Calculated properties

We ran HISS on a (001) slab of yttrium oxide (about 13 Å thick, with Sc for the outermost Y) and found that its electron affinity is 1.26 eV.